Task: estimate the PBEsol on HSE06 geometries result for Ti on Si's site next to interstitial C in 4H-SiC in P63mc (4H polytype, charge -1, spin 1/2, on the quasi-cubic site of Si, about Cs symmetry, nucleus: Si with 4 C at 1.71 to 1.87 Å, 1.71 Å from the atom with the most spin).
Answer: net spin on the atom (in its Voronoi cell) 0.010 electrons

Q: What does r2SCAN on HSE06 geometries give for C on O's site next to La on Hf's site in monoclinic HfO2 in P21/c (charge +2, spin 1/2, on the O site with 3 Hf at a mean 2.08 Å, about C1 symmetry, nucleus: Hf with 7 O at 2.04 to 2.26 Å and 1 C at 2.47 Å, 2.47 Å from the atom with the most spin)?
A: The net spin on the atom (in its Voronoi cell) is 0.035 electrons.